gas-phase reaction NCl → N + Cl by a collision-limit estimate on ωB97M(2)//PBE0-D3(BJ) (remark: not checked against measurements) -> log10 of an upper bound on the high-pressure rate constant in s⁻¹ (200 °C) -13.5, log10 of an upper bound on the high-pressure rate constant in s⁻¹ (300 °C) -8.5, log10 of an upper bound on the high-pressure rate constant in s⁻¹ (400 °C) -5.0